Computed values

GaCo3Fe2 [No. 164], (10-10) face, t_film = 6.9 Å by r²SCAN -> magnetic moment 1.76 Bohr magnetons per atom